[optB88-vdW//rev-vdW-DF2] CH3O adsorbed on the Ru(10-15) surface with 1.8 preadsorbed Cp ligands per nm², simulation cell of 1.69 nm² in the surface plane (remark: the same calculation in rev-vdW-DF2 missed its lab check on clean surfaces; the clean surface's cell may differ in width): change in adsorption energy relative to the clean surface (positive = weaker binding) = 0.10 eV
[optB88-vdW//rev-vdW-DF2] NO adsorbed on the MeCp-precovered Rh(111) surface (1.9 MeCp/nm²), simulation cell of 1.57 nm² in the surface plane (remark: the same calculation in rev-vdW-DF2 missed its lab check on clean surfaces; the clean surface's cell may differ in width): change in adsorption energy relative to the clean surface (positive = weaker binding) = -0.12 eV